According to r²SCAN, an O atom (bonded to 2 In, 1 Ga and 1 Zn; to 1 In, 1 Ga and 1 Zn without the defect; 2.93 Å from the defect) at an O vacancy (charge 0; the missing O was bonded to 1 Ga and 2 Zn; nearest metals Ga at 1.5 Å, Zn at 1.5 Å, Zn at 2.2 Å, Ga at 3.2 Å and Ga at 3.6 Å) in InGaZnO4 (amorphous) (remark: not checked against measurements; a learned potential made the glass; with the core hole its sign may differ) has an initial-state O 1s binding-energy shift (relative to its element's mean in the defect-free film) of 0.13 eV and an initial-state O 1s binding-energy shift (relative to the same atom without the defect) of -0.08 eV.